Compound  Space group  Functional  Remark  Result
MgZrPd2Sb2  I-42d  r2SCAN  -  calculated min. direct gap 0.39 eV; calculated electronic band gap E_g with SOC included 0.37 eV
Al6 Cd4 Mo1 O16  I-43m, cubic  GW (G0W0@r2SCAN)  -  calculated min. direct gap 5.74 eV; Z_VBM 0.76; Z_CBM 0.85; calculated electronic band gap E_g with SOC included 5.58 eV; calculated E_g^dir (with SOC) 5.73 eV
Ag1 O4 Se1  P-1, triclinic  HSE06  -  calculated min. direct gap 2.11 eV
As2 O8 Tl1 Y1  I-4m2, tetragonal  r2SCAN  -  calculated min. direct gap 2.20 eV; calculated electronic band gap E_g with SOC included 2.21 eV
Fr2CuAsCl6  Fm-3m  HSE06  -  calculated min. direct gap 2.77 eV; calculated electronic band gap E_g with SOC included 1.53 eV; calculated E_g^dir (with SOC) 2.75 eV
Br6 Cu2 Te1  R-3, rhombohedral  HSE06  -  calculated min. direct gap 2.40 eV; calculated electronic band gap E_g with SOC included 1.99 eV; calculated E_g^dir (with SOC) 2.14 eV
Cu1 Na1 Sc2 Se4  Cmcm, orthorhombic  r2SCAN  -  calculated min. direct gap 0.92 eV
Ag1 Au1 Cs4 P2  C2/m, monoclinic  r2SCAN+rVV10  -  calculated min. direct gap 1.06 eV; calculated electronic band gap E_g with SOC included 0.95 eV
Br8 K1 Na1 Pu2  P2/m, monoclinic  r2SCAN+rVV10  -  calculated min. direct gap 1.07 eV; calculated electronic band gap E_g with SOC included 0.89 eV
Tl2PdCr2S6  C2/m  HSE06  -  calculated min. direct gap 0.90 eV; calculated electronic band gap E_g with SOC included 0.81 eV
Lu1 Na1 Te2  R-3m, rhombohedral  r2SCAN+rVV10  -  calculated min. direct gap 2.70 eV; calculated electronic band gap E_g with SOC included 1.20 eV
NaPbO(AsO4)  C2/c  HSE06  -  calculated min. direct gap 2.90 eV; calculated electronic band gap E_g with SOC included 2.82 eV; calculated E_g^dir (with SOC) 2.92 eV
CdAlCl4  P-1  HSE06  -  calculated min. direct gap 4.14 eV; calculated electronic band gap E_g with SOC included 3.85 eV
Na1 P2 S6 Sm1  P2₁/c, monoclinic  HSE06  4f levels left out  calculated min. direct gap 3.88 eV
K1 S5 Si1 Ta1  P-1, triclinic  HSE06  -  calculated min. direct gap 1.62 eV; calculated electronic band gap E_g with SOC included 1.61 eV; calculated E_g^dir (with SOC) 1.61 eV
Ag1 Cu1 Li2 S2  Ibam, orthorhombic  HSE06  -  calculated min. direct gap 3.41 eV; calculated electronic band gap E_g with SOC included 2.92 eV